ordered Co2HfSi0.5Ge1.5 (space group Amm2) / N12 / calculated band gap 0.00 eV
SrAgO2 (space group P4/mmm), S dopant on an O site, sublattice concentration 1/16 / optB88-vdW / density of states within about 0.4 eV of the Fermi level 0.184 states/eV per atom
K2B4BiPO12 (space group P-1) / SevenNet-0 (machine-learned potential) / transverse speed of sound in a polycrystal 2.985 km/s / elastic Debye temperature 426.1 K
Ag2Zn2Sn (space group P4/mbm), Li dopant on a Zn site, sublattice concentration 1/12 / DFT-LDA / density of states within about 0.4 eV of the Fermi level 0.277 states/eV per atom
IrAl3 (space group Pnma), (100) surface, 10.6 Å film / GGA-PBEsol / mean distance to the nearest neighbour 2.496 Å / distance between the film's outermost nuclei 9.636 Å / shortest distance between two atoms 2.443 Å
Cr3C2 (space group Cmcm), Si dopant on a C site (6-fold site), sublattice concentration 1/12 / AM05 / density of states within about 0.4 eV of the Fermi level 0.837 states/eV per atom
Pt8Pd (space group I4/mmm), (110) surface plane, 5.9-Å-thick slab / HSE / work function 5.78 eV
Pt2Ni3Al5 (space group P2/m) / mBEEF / density of states within about 0.2 eV of the Fermi level 0.339 states/eV per atom